1. CoCl2* dissociation to CoCl* and Cl* on the Co/Si-terminated CoSi(100) surface at a preadsorbed Co coverage of 20.5 nm⁻², slab cell with a surface area of 1.17 nm²: rev-vdW-DF2 length of the breaking Co-Cl bond in the transition state 2.48 Å, imaginary frequency of the transition state (magnitude, rigid slab) 57 1/cm, net QTAIM charge on the adsorbate in the transition state -0.69 e, zero-point energy correction to the forward activation energy -0.01 eV